DFT results

Al3GaO4 (space group P1) by B3LYP (remark: doubtful: it includes the strain energy of another functional's geometry) -> enthalpy of mixing ΔH_mix from the Imm2 end members GaO and AlO -31.55 meV/atom